Simulation summary

At the HSE06 level, a neutral Ni vacancy (site 5 of 6) in Pt5Ni6 in P1 (33-atom cell, Ni-rich) (remark: doubtful: it includes the strain energy of another functional's geometry) shows an E_f of 1.7 eV.
At the PET-OMat-S (machine-learned potential) level, a neutral rhodium vacancy defect (v_Rh) (site 2 of 3) in Sr2Rh4InAs3 in P-4m2, No. 115 (30-atom cell, μi = μi(pure element)) shows an E_f of 1.2 eV.
At the r2SCAN+SOC level, a neutral silicon vacancy defect (v_Si) in BaCaGa2Si2 in P6_3/mmc, No. 194 (36-atom cell, μi = μi(pure element)) shows an E_f of 1.7 eV.
According to r²SCAN, a neutral native titanium interstitial (Ti_i) in ZrTi2GeO8 in Cm, No. 8 (36-atom cell, μi = μi(pure element)) has an E_f of 0.7 eV.
According to HSE06, neutral tin on the germanium site (Sn_Ge) (site 1 of 2) in ordered La4Ge2.5Sn0.5 in I-4, No. 82 (28-atom cell, μi = μi(pure element)) (remark: doubtful: it includes the strain energy of another functional's geometry) has an E_f of 0.2 eV.
At the r2SCAN+rVV10 level, neutral sodium on the strontium site (Na_Sr) in NaSr2RuO6 in P2_1/c, No. 14 (40-atom cell, μi = μi(pure element)) (remark: doubtful: it includes the strain energy of another functional's geometry) shows an E_f of 4.6 eV.
According to TM, a neutral Al-on-Rh antisite (site 1 of 2) in Ti6Rh7Al16 in Fm-3m (29-atom cell, from the pure elements) has an E_f of 2.8 eV.
According to r²SCAN, a neutral arsenic vacancy defect (v_As) (site 4 of 4) in In2Al5As4Sb3 in Cm, No. 8 (42-atom cell, μi = μi(pure element)) (remark: doubtful) has an E_f of 4.2 eV.
At the HSE06 level, a neutral O vacancy (site 1 of 5) in NbTi5O12 in C2/m (36-atom cell, from the pure elements) (remark: doubtful: it includes the strain energy of another functional's geometry) shows an E_f of 5.1 eV.
At the r2SCAN+D3(BJ) level, a neutral hydrogen interstitial defect (H_i) in Sr2SnI6 in R-3m, No. 166 (36-atom cell, μi = μi(pure element)) shows an E_f of 2.0 eV.
At the PBEsol level, a neutral calcium vacancy defect (v_Ca) in Ca2PtAl3 in P6_3/mmc, No. 194 (36-atom cell, μi = μi(pure element)) shows an E_f of 2.0 eV.
At the PBEsol level, neutral niobium on the tantalum site (Nb_Ta) in TaNb5C3 in R3, No. 146 (36-atom cell, μi = μi(pure element)) shows an E_f of 0.2 eV.
At the vdW-DF2 level, neutral manganese on the nickel site (Mn_Ni) in MnFe4CoNi2 in P2/m, No. 10 (32-atom cell, μi = μi(pure element)) (remark: doubtful: it includes the strain energy of another functional's geometry) shows an E_f of 0.0 eV.
According to vdW-DF2, a neutral hafnium vacancy defect (v_Hf) in HfRh4Zn2Ga in P4/mmm, No. 123 (32-atom cell, μi = μi(pure element)) (remark: doubtful: it includes the strain energy of another functional's geometry) has an E_f of 2.7 eV.
At the r²SCAN level, a neutral gallium vacancy defect (v_Ga) in Sc3NiGa3Si2 in P31m, No. 157 (27-atom cell, μi = μi(pure element)) shows an E_f of 1.3 eV.
According to r2SCAN+D3(BJ), a neutral Se interstitial in HfZr3S6Se2 in P1 (24-atom cell, from the pure elements) has an E_f of 1.6 eV.
According to LDA, a neutral Zr vacancy (site 2 of 2) in Pb3Zr2TiO9 in P3m1 (30-atom cell, from the pure elements) (remark: doubtful: it includes the strain energy of another functional's geometry) has an E_f of 15.6 eV.
At the HSE06 level, a neutral O interstitial in Pb6S2SeTe3 in C2 (36-atom cell, from the pure elements) (remark: doubtful: it includes the strain energy of another functional's geometry) shows an E_f of 0.9 eV.
According to PBEsol, a neutral nickel vacancy defect (v_Ni) (next to 4 Mn and 8 Ni) in CrMnNi6 in P4/mmm, No. 123 (32-atom cell, μi = μi(pure element)) has an E_f of 1.9 eV.
At the PBEsol level, a neutral vanadium vacancy defect (Va_V) in VGe2 in I4/mmm, No. 139 (27-site supercell, μ_V at the V-rich limit) shows an E_f of 3.0 eV.
According to LDA, a neutral tin vacancy defect (v_Sn) (site 2 of 2) in Y8Sn5Bi in I-4, No. 82 (28-atom cell, μi = μi(pure element)) (remark: doubtful: it includes the strain energy of another functional's geometry) has an E_f of 3.6 eV.
At the PBEsol level, a neutral platinum vacancy defect (v_Pt) (next to 2 Mg, 8 Pt and 2 Sn) in MgPt6Sn in P4/mmm, No. 123 (32-atom cell, μi = μi(pure element)) shows an E_f of 1.5 eV.
According to LAK, a neutral magnesium vacancy defect (v_Mg) (next to 1 S and 3 Se) in MgCdSSe in Cm, No. 8 (36-atom cell, μi = μi(pure element)) (remark: doubtful: it includes the strain energy of another functional's geometry) has an E_f of 5.6 eV.
According to MACE-MPA-0 (machine-learned potential), a neutral Mg-on-Ni antisite in Mg5Ni in P-62m (36-atom cell, Ni-rich) has an E_f of 0.3 eV.